Computed values

Sr₃CaPtO₆ (space group No. 167)
functional: DFT-r2SCAN
ε∞: 4.21
ionic part of the relative permittivity: 8.20
refractive index n: 2.05
birefringence: 0.072
normal-incidence reflectance below the band gap: 0.119
electronic polarizability: 19.4 Å³ per formula unit

Zn(N3)2 (space group C2)
functional: DFT-r2SCAN
ε∞: 2.92
ionic part of the relative permittivity: 2.05
refractive index n: 1.71
birefringence: 0.409
normal-incidence reflectance below the band gap: 0.069
electronic polarizability: 9.20 Å³ per formula unit

Cs(NH₃)NH₂ (space group No. 62)
functional: DFT-r2SCAN
ε∞: 2.70
ionic part of the relative permittivity: 4.40
refractive index n: 1.64
birefringence: 0.089
normal-incidence reflectance below the band gap: 0.059
electronic polarizability: 8.19 Å³ per formula unit

Ca₅CuO₆ (space group No. 12)
functional: DFT-HSE06
ε∞: 3.69
refractive index n: 1.92
birefringence: 0.038
normal-incidence reflectance below the band gap: 0.100
electronic polarizability: 17.7 Å³ per formula unit

K2ZrSi3O9 (space group P63/m)
functional: DFT-r2SCAN
ε∞: 2.71
ionic part of the relative permittivity: 6.29
refractive index n: 1.65
birefringence: 0.044
normal-incidence reflectance below the band gap: 0.060
electronic polarizability: 18.4 Å³ per formula unit
observed: refractive index 1.653 (wadeite, at 589 nm, along c); K2ZrSi3O9 (wadeite, P-6): size of the birefringence 0.03 (at 589 nm)

Ag₂RhF₅ (space group No. 63)
functional: DFT-r2SCAN
ε∞: 3.51
refractive index n: 1.87
birefringence: 0.208
normal-incidence reflectance below the band gap: 0.092
electronic polarizability: 13.9 Å³ per formula unit
frequency of the highest polar LO mode: 565 cm^-1

Ag2RhF8 (space group C2/m)
functional: DFT-HSE06
ε∞: 3.71
refractive index n: 1.93
birefringence: 0.461
normal-incidence reflectance below the band gap: 0.100
electronic polarizability: 17.2 Å³ per formula unit

Mg2AlVO6 (space group R3)
functional: DFT-HSE06
ε∞: 4.42
refractive index n: 2.10
birefringence: 0.019
normal-incidence reflectance below the band gap: 0.126
electronic polarizability: 12.0 Å³ per formula unit

BaCu₂GeS₄ (space group No. 152)
functional: DFT-r2SCAN
ε∞: 7.04
ionic part of the relative permittivity: 3.34
refractive index n: 2.65
birefringence: 0.005
normal-incidence reflectance below the band gap: 0.205
electronic polarizability: 27.6 Å³ per formula unit

ammonium lanthanum sulfate (NH₄La(SO₄)₂) (space group No. 11)
functional: DFT-r2SCAN
remark: has imaginary modes
ε∞: 2.70
refractive index n: 1.64
birefringence: 0.034
normal-incidence reflectance below the band gap: 0.059
electronic polarizability: 15.3 Å³ per formula unit
frequency of the highest polar LO mode: 3468 cm^-1
observed: NH4La(SO4)2 (phase not stated): refractive index 1.655 (least principal value)

AgGaMo₂O₈ (space group No. 164)
functional: DFT-r2SCAN
remark: has imaginary modes
ε∞: 3.62
refractive index n: 1.90
birefringence: 0.125
normal-incidence reflectance below the band gap: 0.097
electronic polarizability: 19.5 Å³ per formula unit
frequency of the highest polar LO mode: 978 cm^-1

K₄BeP₂ (space group No. 166)
functional: r2SCAN and r2SCAN+rVV10
ε∞: 3.98
ionic part of the relative permittivity: 3.61
refractive index n: 1.99
birefringence: 0.199
normal-incidence reflectance below the band gap: 0.110
electronic polarizability: 26.3 Å³ per formula unit

La₂CrSbO₇ (space group No. 74)
functional: DFT-HSE06
ε∞: 4.24
refractive index n: 2.06
birefringence: 0.046
normal-incidence reflectance below the band gap: 0.120
electronic polarizability: 18.1 Å³ per formula unit

NaNiZr₂F₁₁ (space group No. 12)
functional: r2SCAN+U and HSE06
remark: has imaginary modes
ε∞: 2.16
refractive index n: 1.47
birefringence: 0.013
normal-incidence reflectance below the band gap: 0.036
electronic polarizability: 14.1 Å³ per formula unit
frequency of the highest polar LO mode: 684 cm^-1

K2Se2 (space group P-62m)
functional: DFT-HSE06
ε∞: 3.36
refractive index n: 1.83
birefringence: 0.384
normal-incidence reflectance below the band gap: 0.087
electronic polarizability: 14.2 Å³ per formula unit

Ba₂SrO₃ (space group No. 71)
functional: DFT-HSE06
ε∞: 3.60
refractive index n: 1.90
birefringence: 0.011
normal-incidence reflectance below the band gap: 0.096
electronic polarizability: 13.2 Å³ per formula unit